Compound & System & Theory & Remark & Result \\
\hline
a-InGaZnO (In:Ga:Zn = 1:2:1) & Zn atom (bonded to 5 O at 1.92 to 2.37 Å), quenched structure 3, no defects & r2SCAN with semicore states & such values missed their lab check; a learned potential made the glass & ⁶⁷Zn quadrupole coupling C_Q (eQV_zz/h) -19.5 MHz \\
amorphous InGaZnO4 & Zn atom (neighbours O at 1.97, 2.02, 2.03 and 2.21 Å; H at 1.75 Å; nearest metal Zn at 2.85 Å; 1.75 Å from the defect) at interstitial H (charge -1; as H on metal; nearest metals Zn at 1.8 Å, In at 1.8 Å, In at 2.6 Å, In at 3.2 Å and Ga at 3.3 Å) & HSE06 on r2SCAN geometries & such values missed their lab check; a learned potential made the glass; usually not the lowest form at this charge; includes a lasting rearrangement of the glass; the sign means little, as η is near 1 & ⁶⁷Zn quadrupole coupling C_Q (eQV_zz/h) 14.9 MHz; asymmetry η_Q of the quadrupole coupling tensor 0.95 \\
a-InGaZnO (In:Ga:Zn = 1:1:4) & Zn atom (bonded to 4 O at 1.97 to 2.10 Å), quenched structure 2, no defects & LAK on r2SCAN geometries & such values missed their lab check; a learned potential made the glass & ⁶⁷Zn quadrupole coupling C_Q (eQV_zz/h) 20.5 MHz \\
a-InGaZnO (In:Ga:Zn = 10:1:1) & Zn atom (bonded to 4 O at 1.91 to 2.13 Å), quenched structure 1, no defects & r2SCAN with semicore states & such values missed their lab check; a learned potential made the glass & ⁶⁷Zn quadrupole coupling C_Q (eQV_zz/h) 29.4 MHz \\